Simulation summary

K2CaSi4O10 (#2) | DFT-HSE06 | theoretical electronic band gap: 6.3 eV
MgAl2O4 (R3m) | DFT-r2SCAN | total magnetic moment per atom: 0.0 μB per atom